First-principles data

Q: What does r²SCAN+rVV10 give for an inhibitor layer of CF3COOH (bound by CF3COOH → C2O2F3* + ½ H2) on clean TiN(100) surface (1.78 nm² cell) (remark: this method missed its lab check on layers' densities and losses)?
A: The ΔE_rxn per added molecule, 0 → 0.6 nm⁻² is -2.78 eV, the ΔE_rxn per added molecule, 0.6 → 1.1 nm⁻² is -2.77 eV, the ΔE_rxn per added molecule, 1.1 → 1.7 nm⁻² is -2.64 eV, the ΔE_rxn per added molecule, 1.7 → 2.2 nm⁻² is -2.78 eV, the ΔE_rxn per added molecule, 2.2 → 3.4 nm⁻² is -2.66 eV and the ΔE_rxn per added molecule, 3.4 → 3.9 nm⁻² is -2.62 eV.

Q: What does rev-vdW-DF2 give for an ordered monolayer of the thiol C12H26S (R-SH → RS* + ½ H2, R = dodecyl) on bare Cu(100) substrate (remark: not checked against measurements; without the metal adatoms that real thiolates bind; a small difference, which magnifies errors)?
A: The ΔE per added molecule (3.94 → 4.51 molecules/nm², ΔE < 0 favorable) is -2.0 eV and the ΔE per added molecule (4.51 → 5.26 molecules/nm², ΔE < 0 favorable) is -2.1 eV.

Q: What does ωB97M-V//r²SCAN+rVV10 give for an inhibitor layer of isopropanol (bound by iPrOH → C3H7O* + H*, opening a bond of the surface) on a-Si3N4 slab terminated by NH2 (4.3 nm⁻²) and NH (4.3 nm⁻²) (1.16 nm² cell) (remark: r2SCAN+rVV10 missed its lab check on layers' densities and losses; one patch of a glass that a learned potential made; sensitive to the site; the slab has a lower form; this layer may not form)?
A: The ΔE_rxn per added molecule, 0 → 0.9 nm⁻² is -1.88 eV.

Q: What does optB88-vdW//r²SCAN+rVV10 give for an inhibitor layer of acetic acid (bound by AcOH + OH* → C2H3O2* + H2O) on amorphous WO3 with 4.1 OH per nm² (a model of tungsten's native oxide) (1.46 nm² cell) (remark: r2SCAN+rVV10 missed its lab check on layers' densities and losses; another form might fill its gaps; one patch of a glass that a learned potential made)?
A: The ΔE_rxn per added molecule, 2.7 → 3.4 nm⁻² is 0.23 eV and the ΔE_rxn per added molecule, 3.4 → 4.1 nm⁻² is 0.42 eV.